Simulation summary

Sc6P2S (P21/c) by r²SCAN → shear modulus 46.5 GPa, tensile modulus 117 GPa, Poisson's ratio 0.25, volumetric mass density 3.36 g/cm3, bulk modulus B 73.9 GPa, elastic anisotropy index Aᵁ 1.3